Simulation summary

Ti2SnC MAX phase
functional: r2SCAN meta-GGA
atomic volume: 14.9 A^3/atom

Nb3GaSi (Cmmm), (311) surface
functional: r2SCAN meta-GGA
E_vac − EF: 4.25 eV

BaRh2Ge4S6 (Pbca)
functional: HSE06, with r2SCAN's spin-orbit correction
calculated cell absorber Eg: 2.09 eV

Rb2KScF6 (I4/m)
functional: diffusion Monte Carlo on cohesion (with LDA's fixed nodes, against r2SCAN)
diffusion Monte Carlo correction to the cohesive energy: 0.06 eV per atom

TlSe-type InGaTe2
functional: r2SCAN+rVV10
net magnetic moment μ: 0.00 μ_B/atom

BaB2S4 (Cc)
functional: AFQMC on cohesion (with the RPA's size correction)
cohesive energy from auxiliary-field quantum Monte Carlo: 4.90 eV per atom
correlation share of E_coh: 33 %

IrAg8 (I4/mmm)
functional: r2SCAN meta-GGA
net magnetic moment μ: 0.00 μ_B/atom

Mg2VO3 (C2/m)
functional: r2SCAN+U
formation energy from the elements: -2.74 eV per atom

V3O5 (P2/c)
functional: r2SCAN+U
shear modulus μ: 94 GPa
elastic modulus (E): 245 GPa

CoAuSe4 (P2/m)
functional: r2SCAN meta-GGA
net magnetic moment μ: 0.00 μ_B/atom

Fe8Ge (I4/mmm)
functional: r2SCAN meta-GGA
D_calc: 7.92 g/cc
formation energy ΔEcp relative to the most competing phases: 87 meV atom⁻¹
atomization energy per atom: 4.54 eV per atom
Fermi-level density of states: 0.69 per eV per atom

LiCaAlN2 (P21/c)
functional: AFQMC on cohesion (against r2SCAN)
ΔE_coh (AFQMC − DFT): -0.03 eV per atom